First-principles data

Calculations on NdAu2Si2 (space group I4/mmm) with r2SCAN meta-GGA yield an imaginary part of the dielectric constant due to interband transitions at 0.5 eV of 5.4, an imaginary part of the dielectric constant due to interband transitions at 0.75 eV of 21, an imaginary part of the dielectric constant due to interband transitions at 1 eV of 27, an imaginary part of the dielectric constant due to interband transitions at 1.25 eV of 26, an imaginary part of the dielectric constant due to interband transitions at 1.5 eV of 20 and an imaginary part of the dielectric constant due to interband transitions at 2 eV of 18.
With r2SCAN + spin-orbit coupling, we obtain for As2Te2S (space group R-3m) a spin-orbit-induced spin splitting in the valence band of 0.00 meV, a valence-band spin-splitting strength αv of 0.00 eV Å, a conduction band spin-splitting energy of 0.00 meV and a linear spin-splitting coefficient of the conduction band of 0.00 eV Å.
Calculations on TaMnRuIr (space group F4̄3m) with r2SCAN meta-GGA yield a formation energy of -0.6 eV/atom.
Calculations on Ba₃Sr₂Ca₄Mg₃Si₆O₂₄ (space group P3) with r2SCAN shifted to the HSE06 gap yield an index of refraction at 589 nm for light polarized perpendicular to the c-axis of 1.75 and a c-axis refractive index at 589 nm of 1.78.
With r2SCAN+rVV10, we obtain for half-Heusler LaPtBi (space group F-43m) a bulk-to-shear modulus ratio of 2.42, a longitudinal acoustic velocity of 3.55 km/s, a transverse wave speed cT of 1.83 km/s, a mean sound velocity vm of 2.05 km/s, a ΘD of 203 K and a minimum phonon thermal conductivity of 0.44 W/m-K.
Calculations on CsNdSnS₄ (space group P2₁/m) with r2SCAN+rVV10 shifted to the HSE06 gap yield a static refractive index n(0) of 2.20, a high-frequency relative permittivity of 4.84, a refractive index at 589 nm of 2.30, a long-wavelength birefringence of 0.091, a Δn at 589 nm of 0.115 and an Abbe number of 16.
With r2SCAN+rVV10, we obtain for Cr₄GeTe₈ (space group F4̄3m) a G-modulus of 16.4 GPa, a tensile modulus of 43.4 GPa, a lateral contraction ratio ν of 0.32, a mass per unit volume of 6.01 g/cm3, an incompressibility K of 41.3 GPa and an elastic anisotropy (universal index) of 0.10.
With r2SCAN+U+rVV10, we obtain for KAgCo₂Cl₆ (space group C2/c) a hole effective mass at 14 degrees from the direction perpendicular to the bc plane of 4.7 m0, a hole effective mass along [010] of 7.8 m0 and a hole effective mass at 14° from the c axis of 8.2 m0.
With r2SCAN meta-GGA, we obtain for CaScTiPt₂ (space group I4̄m2) a reflectance at a wavelength of 450 nm of 36 %, a reflectance at a wavelength of 550 nm of 44 %, a reflectance at a wavelength of 633 nm of 48 % and a reflectance at a wavelength of 650 nm of 47 %.
With r2SCAN meta-GGA, we obtain for Y2Cu3Zn (space group Fmmm) a Cu–Cu nearest-neighbor distance of 2.44 Å, a Cu–Zn nearest-neighbor distance of 2.45 Å and an Y–Cu nearest-neighbor distance of 3.01 Å.
With r2SCAN meta-GGA, we obtain for YSc12Zr5 (space group C2/m) a ρ × λ (worst axis) of 86.7 ×10⁻¹⁶ Ω m² and a spin polarization of the current of 1 %.
With r2SCAN+rVV10, we obtain for FrNbTe₃ (space group P6₃mc) a V/N of 37 A^3/atom.